We ran r2SCAN+rVV10 on silver bismuth tin selenide (AgBiSn₂Se₄) [P2/m] and found that its states at the Fermi level per eV per atom of its element (Ag 4d) is 0.037, its states at the Fermi level per eV per atom of its element (Bi 6s) is 0.002, its states at the Fermi level per eV per atom of its element (Bi 6p) is 0.10, its states at the Fermi level per eV per atom of its element (Sn 5s) is 0.051, its states at the Fermi level per eV per atom of its element (Sn 5p) is 0.046 and its states at the Fermi level per eV per atom of its element (Se 4p) is 0.072.

When C₂₀H₂₀AsF₆O₄S₈ [P1̄] is calculated with r2SCAN+rVV10, the states at the Fermi level per eV per atom of its element (F 2p) is 0.00.

When barium hafnium antimonide (BaHfSb₂) [R3̄m] is calculated with r2SCAN+rVV10, the states at the Fermi level per eV per atom of its element (Ba 5d) is 0.17, the states at the Fermi level per eV per atom of its element (Hf 5d) is 0.23, the states at the Fermi level per eV per atom of its element (Sb 5s) is 0.002 and the states at the Fermi level per eV per atom of its element (Sb 5p) is 0.13.

When intermetallic La₅Ni₂Au₂ [Cmce] is calculated with r2SCAN meta-GGA, the states at the Fermi level per eV per atom of its element (La 5d) is 1.19, the states at the Fermi level per eV per atom of its element (La 4f) is 0.12, the states at the Fermi level per eV per atom of its element (Ni 3d) is 0.29 and the states at the Fermi level per eV per atom of its element (Au 5d) is 0.096.